Crystal, Symmetry, Case, Method, Ionization potential [eV]
Sn3Ge4, C2/m, "(100) face, 14.1 Å layer with hydrogen surface passivation", r²SCAN+SOC, 4.37